iridium tungsten oxide (Ir$_3$WO$_8$) [Immm, no. 71] / DFT (PBEsol) (remark: doubtful: the cell and its end members may not have kept one structure) / mixing energy relative to IrO$_2$ and WO$_2$ in the P42/mnm structure -6.177 meV atom⁻¹
iridium tungsten oxide (IrW$_3$O$_8$) [Immm, no. 71] / DFT (PBEsol) (remark: doubtful: the cell and its end members may not have kept one structure) / mixing energy relative to IrO$_2$ and WO$_2$ in the P42/mnm structure 19.85 meV atom⁻¹